Simulation summary

| Compound | Space group | Method | Volume [A^3/atom] |
|---|---|---|---|
| Cd2 Cs2 Sn1 Te4 | C2/m, no. 12 | r²SCAN | 39 |